Calculated properties

Crystal	Space group	Case	Functional	Remark	Result
HfZnGa6	P4/mmm	neutral Zn_Hf center, cell size N_atoms = 32	HSE	-	density of states within about 0.4 eV of the Fermi energy 0.324 states/eV per atom
NbMoO4	I-4m2	neutral Nb-on-Mo antisite, 30-atom cell	HSE	-	density of states within about 0.4 eV of the Fermi energy 0.101 states/eV per atom
C49-titanium disilicide	-	-	r²SCAN	-	density of states within about 0.4 eV of the Fermi energy 0.263 states/eV per atom
NbCu2	P6/mmm	-	r2SCAN+rVV10	doubtful	density of states within about 0.4 eV of the Fermi energy 0.293 states/eV per atom
6R-tantalum disulphide	R3m	Nb_Ta center (site 2 of 2), 25% Nb-doped	DFT-LDA	-	density of states within about 0.4 eV of the Fermi energy 0.507 states/eV per atom
SrHgSn	Cmc21	neutral V_Sr center, cell size N_atoms = 24	vdW-DF3-opt1	-	density of states within about 0.4 eV of the Fermi energy 0.306 states/eV per atom
Cu2C3S3	P-1	Be_S center (site 1 of 3), 1 in every 12 substituted	r2SCAN+SOC	-	density of states within about 0.4 eV of the Fermi energy 0.166 states/eV per atom
Y3Au2Al3	P31m	Pd substituting for Au, 1 in 6	GGA-PBEsol	-	density of states within about 0.4 eV of the Fermi energy 0.625 states/eV per atom
Zn3GaAl12	P4/mmm	neutral V_Zn center (site 1 of 2), cell size N_atoms = 32	GGA-PBEsol	-	density of states within about 0.4 eV of the Fermi energy 0.400 states/eV per atom
AgSnMnTe3	P21/m	-	HSE	-	density of states within about 0.4 eV of the Fermi energy 0.285 states/eV per atom; spin polarization near the Fermi level 64.94 %; highest spin moment of any atom 4.351 Bohr magnetons
Y2IrRh	P4/mmm	-	HSE	-	density of states within about 0.4 eV of the Fermi energy 0.339 states/eV per atom
ordered PtSe1.8Te0.2	P3m1	neutral Se_Pt center (site 3 of 5), cell size N_atoms = 60	r2SCAN+D3(BJ)	-	density of states within about 0.4 eV of the Fermi energy 0.234 states/eV per atom
UMoC2	Pnma	-	r²SCAN	-	density of states within about 0.4 eV of the Fermi energy 0.938 states/eV per atom
V8Ga2C3N3	P-3m1	Fe_Ga center, 16.7% Fe-doped	GGA-PBEsol	-	density of states within about 0.4 eV of the Fermi energy 0.592 states/eV per atom; spin polarization near the Fermi level -4.44 %; net spin magnetic moment per cell 2.4 Bohr magnetons; highest spin moment of any atom 2.518 Bohr magnetons
ScPdZn4	F-43m	neutral V_Zn center, cell size N_atoms = 24	GGA-PBEsol	doubtful	density of states within about 0.4 eV of the Fermi energy 0.593 states/eV per atom
damiaoite (PtIn2)	-	-	BLYP	-	density of states within about 0.4 eV of the Fermi energy 0.431 states/eV per atom